Calculated properties

formula  space group  theory  remark  result
rhombohedral Al2AgBa  No. 166  DFT (PBEsol)  -  density of states within about 0.2 eV of the Fermi level 0.800 states/eV per atom; mean Fermi velocity 4.094 10⁵ m/s
monoclinic Sn2Ge3C  No. 8  r2SCAN meta-GGA  -  density of states within about 0.2 eV of the Fermi level 0.046 states/eV per atom
tetragonal SnCr7  No. 139  r2SCAN meta-GGA  doubtful  density of states within about 0.2 eV of the Fermi level 0.468 states/eV per atom; spin polarisation near the Fermi level 8.94 %; shear modulus (Hill average) 77.28 GPa; Young's modulus (Hill average) 181.8 GPa; elastic constant C11 204.4 GPa; elastic constant C12 35.95 GPa
ZrV5  Cmmm  HSE12s  doubtful: it relaxed to a cell whose proportions differ from the given one's by over 8%  density of states within about 0.2 eV of the Fermi level 1.165 states/eV per atom